Computed values

DFT (r2SCAN) run on AsC2Sc4 (#166) (remark: the magnetic order is undecided) finished: total magnetic moment per atom = 0.1 Bohr magnetons per atom
DFT (r2SCAN) run on BiMn2O6 (#162) finished: total magnetic moment per atom = 0.0 Bohr magnetons per atom
hybrid DFT (HSE06) run on AgGa2LiTe4 (#82) finished: total magnetic moment per atom = 0.0 Bohr magnetons per atom
DFT (r2SCAN) run on Mg2O3Sc (#71) finished: total magnetic moment per atom = 0.0 Bohr magnetons per atom
r2SCAN+rVV10 run on GaInTe (#156) finished: total magnetic moment per atom = 0.0 Bohr magnetons per atom
DFT (r2SCAN) run on Ni3SbSn2 (#63) finished: total magnetic moment per atom = 0.0 Bohr magnetons per atom
DFT (r2SCAN) run on Ag7Al3 (#12) finished: total magnetic moment per atom = 0.0 Bohr magnetons per atom
DFT (r2SCAN) run on HfAsS (Immm) finished: total magnetic moment per atom = 0.0 Bohr magnetons per atom
r2SCAN+U run on Bi3FeO6 (#36) finished: total magnetic moment per atom = 0.0 Bohr magnetons per atom
r2SCAN+D4 run on SmTe3 (#63) (remark: 4f moments left out) finished: total magnetic moment per atom = 0.0 Bohr magnetons per atom
HSE06+D3 run on HfS3Sn (#62) finished: total magnetic moment per atom = 0.0 Bohr magnetons per atom
r2SCANh run on T2-Al2C2Mg (#164) finished: total magnetic moment per atom = 0.0 Bohr magnetons per atom
DFT (r2SCAN) run on BiHfNi (#51) finished: total magnetic moment per atom = 0.0 Bohr magnetons per atom
r2SCAN+rVV10 run on Cd2HgSTe2 (#36) finished: total magnetic moment per atom = 0.0 Bohr magnetons per atom
DFT (r2SCAN) run on Sc2AuGe (P21/m) finished: total magnetic moment per atom = 0.0 Bohr magnetons per atom
r2SCAN+rVV10 run on LiSi2N3 (Cmc21) finished: total magnetic moment per atom = 0.0 Bohr magnetons per atom